Computed values

Q: What does HSE06 give for the (110) surface plane of Ni-Zn-Al compound NiZnAl4 (space group I41/amd, No. 141) (thickness t = 8.2 Å) (remark: doubtful: it includes the strain energy of another functional's geometry)?
A: The surface energy per unit area is 1.4 J/m2.

Q: What does PET-OMat-S (machine-learned potential) give for the Au-Ag-Ga compound Au3Ag3Ga (space group P63/m, No. 176)?
A: The GH is 16.40 GPa, the isotropic Young's modulus in the Voigt–Reuss–Hill (VRH) scheme is 46.65 GPa, the C11 is 126.3 GPa, the C12 is 97.24 GPa, the C13 is 81.78 GPa and the C33 is 130.4 GPa.

Q: What does HSE06 give for Si substituting for Sb in Y2Sb (space group I4/mmm) (1 in 10)?
A: The average DOS within approximately ±0.4 eV of the Fermi level is 0.871 states/eV per atom.

Task: estimate the PBEsol result for Cs2GeF2Br2Cl2 (space group Fmmm, No. 69).
Answer: average electron effective mass 0.65 m_e

Task: estimate the LDA result for La_Ca^0 in calcium lanthanum telluride (CaLa4Te5) (space group I4/mmm, No. 139) (relative to the pure elements, supercell of 50 atoms) (remark: doubtful: it includes the strain energy of another functional's geometry).
Answer: formation energy E_f 0.1 eV

Q: What does rev-vdW-DF2 give for a neutral Ta vacancy (site 1 of 3) in Ta6MoC7 (space group C2/m) (42-atom cell)?
A: The average DOS within approximately ±0.4 eV of the Fermi level is 0.294 states/eV per atom.

Q: What does PET-OMat-S (machine-learned potential) give for MgCu2SiSe3Te (space group Cm)?
A: The bulk elastic modulus is 56 GPa.

Task: estimate the PET-OMAD-S (machine-learned potential) result for Cd_Zn (next to 3 S and 1 Se) in Zn3S2Se (space group P63mc, No. 186) (1 out of 24).
Answer: substitutional energy 0.4 eV

Q: What does rev-vdW-DF2 give for Cd2Ge2P3As (space group C2, No. 5)?
A: The theoretical maximum gap around the Fermi energy is 0.456 eV and the theoretical energy gap between occupied and unoccupied states is 0.456 eV.

Q: What does r2SCAN give for SrVAlS4 (space group P4/nbm)?
A: The net magnetization is 0.3 Bohr magnetons per atom.

Q: What does PET-OMat-S (machine-learned potential) give for La_Y in Mg-Y-Cu compound MgYCu2 (space group Fm-3m, No. 225) (1 out of 8)?
A: The substitutional energy is 0.2 eV.

Q: What does r2SCAN+D3(BJ) give for Br_Se (site 1 of 6) in WTaSSe3 (space group Cm, No. 8) (1 out of 12)?
A: The length of lattice vector a is 26.41 Å, the b-axis length is 3.336 Å, the lattice parameter c is 5.780 Å, the average distance from the dopant site to its 3 nearest neighbors is 2.676 Å and the change in cell volume per atom is 0.216 %.